According to r²SCAN, a (10$\bar{1}$0)-oriented 2H-copper aluminum dioxide surface has a χ (semilocal DFT) of 3.00 eV and an ionisation potential from a semi-local functional of 5.26 eV.
According to r²SCAN, a (010)-oriented ScMg$_3$Au$_2$ surface (Pmc2$_1$, no. 26) has a r²SCAN adsorption energy E$_{ads}$ of molecularly adsorbed H$_2$O of -0.71 eV.